Simulation summary

Crystal; Symmetry; Case; Theory; Remark; Base-10 logarithm of the mass-action constant for pair formation at 100 °C (dilute solution, concentrations per host atom); Base-10 logarithm of the mass-action constant for pair formation at 400 °C (dilute solution, concentrations per host atom)
Al; Fm-3m; Ti-F pair (Ti on Al's site and F off-centre on a vacant Al site), 108-site supercell; PBEsol on rescaled r2SCAN geometries; "not checked against measurements; takes r2SCAN's k-mesh correction, which is too large for this functional; may include binding to the vacancy beside F; the interaction reaches far, so further shells and periodic images may matter; may not be converged with the k-mesh; only an order of magnitude, with no vibrational entropy"; 2.5; 1.9
Cu; Fm-3m; W_Cu-C_i pair, supercell size: 108 sites; RPBE on rescaled r2SCAN geometries; "not checked against measurements; only an order of magnitude, with no vibrational entropy"; 18.3; 10.5